Calculated properties

We ran rev-vdW-DF2 on the chromium tantalum telluride CrTaTe₄ (No. 10) and found that its mean distance from the Ta site to its 6 nearest neighbours is 2.791 Å.

When monoclinic O$_{8}$Ta$_{3}$Ti (P2/m) is calculated with PBEsol, the mean distance from the Ta site to its 6 nearest neighbours is 2.036 Å.

When monoclinic MoS$_{5}$Se$_{3}$Ta$_{3}$ (Cm) is calculated with PBE+D3(BJ), the mean distance from the Ta site to its 6 nearest neighbours is 2.513 Å.

When monoclinic Hf$_{2}$N$_{7}$Ta$_{5}$ (C2/m) is calculated with PBE, the mean distance from the Ta site to its 6 nearest neighbours is 2.230 Å.